First-principles data

Y2Rh5P2 in P4/mmm, Te substituting for P, 1 in 8 by mBEEF => DOS within ~0.4 eV of EF 0.430 states/eV per atom
Ti₅Ru₄Cu in P4/m, No. 83 by r2SCAN => cell length a 6.839 Å, lattice constant c 3.075 Å, calculated density 8.163 g cm⁻³, mean nearest-neighbor separation 2.650 Å, smallest interatomic separation 2.649 Å
(100) Nb₂Co₂In surface in P4/mbm, No. 127, 14.0 Å thick layer by HSE06 => calculated bandgap 0.00 eV
(101) BaSc₂As₂ surface in I4/mmm, No. 139, 12.5 Å thick layer by PBEsol => work function Φ 3.28 eV
NbB₂ (niobium diboride) in P3̄m1, No. 164, B-site Cl, 1 of 36 replaced by HSE06 => DOS within ~0.4 eV of EF 0.281 states/eV per atom
Ba₂Pt₃ in Cmce, No. 64 by HSE06 (remark: doubtful: it includes the strain energy of another functional's geometry) => formation energy -0.90 eV atom⁻¹
(010) SnGe₅ surface in P2₁/m, No. 11, H-capped slab of thickness 8.2 Å by HSE06 (remark: doubtful: it includes the strain energy of another functional's geometry) => excess energy per unit surface area vs. the bulk and free H₂ molecules 0.287 J m-2
(100) Ba₂UCuO₆ surface in I4/m, No. 87, 11.4 Å thick layer by r2SCAN => ionisation energy 4.69 eV
CsAg₃F₆ in P1, No. 1, neutral vacant Ag site (site 2 of 3), 30-atom host supercell by r2SCAN => average nearest-neighbor outward relaxation at the defect site 0.292 Å, max. displacement of host atoms 0.703 Å
TaW5Mo4 in P4/mmm, neutral Mo-on-W antisite (site 3 of 3), 40-atom cell by r2SCAN => DOS within ~0.4 eV of EF 0.477 states/eV per atom
double perovskite Sr₂CaMoO₆, Sr-site K, 1 of 8 replaced by HSE06 => calculated energy separation between the highest filled and lowest empty states 2.164 eV, net magnetic moment of the simulation cell (spin only) 1 μ_B, maximum atom-resolved spin moment 0.624 μ_B
(101̄0) LaCuGa surface in P6̄2m, No. 189, 6.1 Å thick layer by r2SCAN => DOS within ~0.2 eV of EF 0.820 states/eV per atom
(001) cotunnite-type manganese(II) fluoride surface, 6.9 Å thick layer by MACE-MPA-0 (machine-learned potential) (remark: not the ground state; doubtful: the cells may differ in a second way, such as a distortion that only some of them made, so their differences needn't come from the stated change) => specific surface energy -0.11 J m-2
CoNi2Cu in R-3m, (11-20) surface, 6.2 Å film by r2SCAN => DOS within ~0.2 eV of EF 0.820 states/eV per atom, DOS spin polarization near EF -66.98 %, maximum atom-resolved spin moment 2.132 μ_B
In₃AlAs₂Sb₂ in P3m1, No. 156 by PBEsol => formation energy -0.12 eV atom⁻¹
GeSeTe in P2₁/m, No. 11, two-dimensional (2D) nanosheet, number of layers: 1 by rVV10 => conduction band minimum below the vacuum level 4.52 eV
(100) Mg₄Zr₅ surface in I4/mmm, No. 139, 14.1 Å thick layer by r2SCAN => calculated bandgap 0.00 eV
Mg₂Sc₆C in Fm3̄m, No. 225, C-site B, 1 of 4 replaced by HSE06 => DOS within ~0.4 eV of EF 0.682 states/eV per atom
Fr2MgSeS in Ima2 by HSE06 => average bond length from Se to its 2 closest atoms 2.616 Å
Zr3TiSeTe7 in P3m1, neutral Se-on-Te antisite (site 7 of 7), 36-atom cell by r2SCAN+D3(BJ) => average nearest-neighbor outward relaxation at the defect site -0.118 Å, max. displacement of host atoms 0.118 Å
SmCo2Si2 in I4/mmm by r2SCAN => magnetic moment per atom 1.15 μB per atom
(001) Rb₂CuCl₂Br₂ surface in Cmce, No. 64, 3.6 Å thick layer by PBEsol => specific surface energy 0.13 J m-2
In₂Ga₅PAs₆ in R3m, No. 160, neutral vacant In site (site 2 of 2), 42-atom host supercell by r2SCANh => calculated energy separation between the highest filled and lowest empty states 0.000 eV, maximum atom-resolved spin moment 0.396 μ_B
NaCuF₃ (sodium copper trifluoride) in Pnma, No. 62, (001)-oriented surface, 8.1 Å thick layer by r2SCAN => conduction band minimum below the vacuum level 5.41 eV
Sc2VIr5B2 in P4/mbm by r2SCAN => DOS within ~0.4 eV of EF 0.335 states/eV per atom, DOS spin polarization near EF 51.16 %, maximum atom-resolved spin moment 1.194 μ_B
RhPd₄Ni₄ in I4/mmm, No. 139 by PBEsol => DOS within ~0.2 eV of EF 1.413 states/eV per atom, DOS spin polarization near EF -65.37 %, maximum atom-resolved spin moment 0.934 μ_B
Sc₆BiO₁₂ in R3̄, No. 148 by r2SCAN => DOS within ~0.4 eV of EF 0.574 states/eV per atom
Ca₅MgGa₂ in Fmmm, No. 69 by r2SCAN => cell length a 11.45 Å, b lattice parameter 11.45 Å, lattice constant c 15.48 Å
VSnS₄ in P2/c, No. 13, two-dimensional (2D) nanosheet, 2-layer by HISS (remark: doubtful: this k-mesh is coarse for a metal) => ionisation energy 7.49 eV
(001) Sr₂P surface in Fd3̄m, No. 227, 6.2 Å thick layer by r2SCAN+D3(BJ) => DOS within ~0.2 eV of EF 0.793 states/eV per atom
Nb4VC2N3 in P3m1, neutral N vacancy (site 3 of 3), 40-atom cell, from the pure elements by PBEsol => formation energy 3.65 eV
Ga₂S₂Te in R3̄m, No. 166 by r2SCAN+D3(BJ) => DOS within ~0.2 eV of EF 0.216 states/eV per atom